Calculated properties

Br2I2Zr in No. 2, Zr-site vanadium, 1 in 6 | DD-r2SCANH | computed highest occupied to lowest unoccupied eigenvalue gap 2.148 eV | total spin magnetic moment of the cell 1 Bohr magnetons | maximum site-projected spin moment 1.266 Bohr magnetons
ordered BiSbS1.5Te1.5 in No. 12 | HSE06+D3(BJ) (remark: doubtful: the k-points may have missed a band edge, or a crossing of bands) | computed highest occupied to lowest unoccupied eigenvalue gap 0.166 eV
TaNbP2 in Pc | mBEEF | computed highest occupied to lowest unoccupied eigenvalue gap 0.000 eV
AgIn5Te8 in No. 111, point defect As_Te (next to 3 In), 1 in 16 | HSE | computed highest occupied to lowest unoccupied eigenvalue gap 0.000 eV | total spin magnetic moment of the cell 1 Bohr magnetons | maximum site-projected spin moment 0.169 Bohr magnetons
ordered Sn0.3Ge0.3Si0.4 in No. 8, point defect Ge_i^×, 30-atom cell | DFT-LDA | computed highest occupied to lowest unoccupied eigenvalue gap 0.000 eV
BeAs2 in C2/c, Pb substituting for As (site 2 of 5), 1 in 16 | LAK | computed highest occupied to lowest unoccupied eigenvalue gap 0.000 eV
ordered YIn0.5Al0.5N2 in No. 6, point defect V_Al^×, 32-atom cell | GGA-PBEsol | computed highest occupied to lowest unoccupied eigenvalue gap 0.086 eV
In2AlAsSb2 in P3m1, Si substituting for Al (next to 4 Sb), 25% Si | DFT-LDA | computed highest occupied to lowest unoccupied eigenvalue gap 0.000 eV
Cd2HgSe2Te in No. 44, point defect As_Te, 1 in 5 | GGA-PBEsol | computed highest occupied to lowest unoccupied eigenvalue gap 0.000 eV
Bi2OSr4 in No. 11, point defect S_O, 1 in 4 | sX-LDA | computed highest occupied to lowest unoccupied eigenvalue gap 0.086 eV
Cd3Hg3S5Te in No. 156 | r²SCAN | computed highest occupied to lowest unoccupied eigenvalue gap 0.000 eV
Dion–Jacobson layered perovskite CsNb3O10Sr2, point defect V_O^× (5-fold site), 32-atom cell | GGA-PBEsol | computed highest occupied to lowest unoccupied eigenvalue gap 0.000 eV
InGaAlSb3 in P2, Tl substituting for Ga, 1 in 4 | DD-PBE0+SOC | computed highest occupied to lowest unoccupied eigenvalue gap 0.192 eV
LaNbO4 in P2/c, neutral La vacancy, 24-atom cell | DD-RSH-CAM | computed highest occupied to lowest unoccupied eigenvalue gap 3.201 eV | total spin magnetic moment of the cell 3 Bohr magnetons | maximum site-projected spin moment 0.618 Bohr magnetons
ordered In0.625Ga0.375As0.625Sb0.375 in No. 8, point defect As_Ga^× (site 2 of 3), 48-atom cell | HSE | computed highest occupied to lowest unoccupied eigenvalue gap 0.063 eV
Ga2Al4N3P3 in P3m1, Sn substituting for P (next to 4 Ga), 1 in 12 | r²SCAN | computed highest occupied to lowest unoccupied eigenvalue gap 0.000 eV
Zn4S2SeTe in P3m1, neutral Zn-on-Te antisite (site 1 of 2), 48-atom cell | r²SCAN | computed highest occupied to lowest unoccupied eigenvalue gap 0.133 eV
B4Mg in No. 62, point defect P_B (6-fold site), 1 in 32 | DFT-LDA | computed highest occupied to lowest unoccupied eigenvalue gap 0.000 eV
juangodoyite Na2CuC2O6 in P21/c | DSH | computed highest occupied to lowest unoccupied eigenvalue gap 8.087 eV | maximum site-projected spin moment 0.876 Bohr magnetons
Ge3Sb2Se2Te4 in No. 8 | optB86b-vdW | computed highest occupied to lowest unoccupied eigenvalue gap 0.000 eV
ordered YSc1.5In1.5N4 in No. 115, point defect P_N (next to 2 In, 2 Sc and 2 Y), 1 in 16 | vdW-DF2 | computed highest occupied to lowest unoccupied eigenvalue gap 0.000 eV
Ag4BiIn in No. 216, point defect Mg_In, 1 in 4 | r2SCAN+D3(BJ) | computed highest occupied to lowest unoccupied eigenvalue gap 0.000 eV
ordered InP0.125As0.75Sb0.125 in No. 8, point defect V_As^× (site 2 of 6), 32-atom cell | HSE | computed highest occupied to lowest unoccupied eigenvalue gap 0.000 eV
MoS5TeW2 in No. 156, point defect V_S^× (site 3 of 5), 36-atom cell | r2SCAN+D3(BJ) | computed highest occupied to lowest unoccupied eigenvalue gap 0.000 eV
Ga4Al2N5P in Cm, neutral Ga-on-Al antisite (next to 4 N), 36-atom cell | GGA-PBEsol | computed highest occupied to lowest unoccupied eigenvalue gap 0.000 eV
AlAs6Ga3In2 in No. 115, point defect Sn_Ga (site 2 of 2), 1 in 6 | GGA-PBEsol | computed highest occupied to lowest unoccupied eigenvalue gap 0.000 eV
CsTlBr4 in P212121, Se substituting for Br (site 1 of 4), 6.25% Se | BEEF-vdW (remark: doubtful) | computed highest occupied to lowest unoccupied eigenvalue gap 0.000 eV
ordered Hf0.6Ti0.4S0.8Se1.2, two-dimensional crystal | GGA-PBEsol | computed highest occupied to lowest unoccupied eigenvalue gap 0.197 eV | computed widest band gap in the vicinity of the Fermi level 0.400 eV
O5Ta2 in No. 59, point defect Rh_Ta, 25% Rh | DFT-LDA | computed highest occupied to lowest unoccupied eigenvalue gap 0.000 eV
Hf3Pt2S3Se7 in No. 156, point defect V_Pt^× (next to 6 S), 45-atom cell | DFT-LDA | computed highest occupied to lowest unoccupied eigenvalue gap 0.000 eV
CrIn2SbO8 in Cmmm, F substituting for O (next to 1 Cr), 1 in 16 | HSE12 | computed highest occupied to lowest unoccupied eigenvalue gap 1.992 eV | total spin magnetic moment of the cell 3 Bohr magnetons | maximum site-projected spin moment 2.062 Bohr magnetons
Cd6MgS3Te4 in No. 160 | GGA-PBEsol | computed highest occupied to lowest unoccupied eigenvalue gap 0.077 eV